LAK on r²SCAN geometries predicts that a Zn atom (bonded to 4 O; 2.36 Å from the defect) at interstitial H (charge -1; as a hydroxyl; nearest metals Zn at 2.4 Å, Zn at 2.4 Å, Ga at 2.5 Å, In at 2.9 Å and Ga at 2.9 Å) in amorphous InGaZnO4 of low density (5.53 g/cm³) (remark: such values missed their lab check; a learned potential made the glass; metals trap two of the electrons, and in HSE06 such forms are almost never as stable as charge +1; includes a lasting rearrangement of the glass) has a C_Q (e²qQ/h) of ⁶⁷Zn of 30.1 MHz.